DFT results

- bare TiN(100) against amorphous SiO2 terminated by 4.1 OH per nm², initial uptake of tricarbonyl(trimethylenemethane)ruthenium after the inhibitor N,N-dimethylaniline (100 Pa; a layer with a one-molecule gap in each cell wherever it stays), at 10 Pa precursor: transition-state theory on r2SCAN+rVV10 (no better than guessing on published processes) (remark: this method missed its lab check on sticking probabilities; first steps on ideal surfaces, not a film's selectivity; one patch of a glass that a learned potential made; the reference surface relaxed to a lower form; the slab has a lower form; this approach missed its lab check on selectivity) log₁₀ of the uptake selectivity ratio, TiN(100) over SiO2, at 150 °C 7.2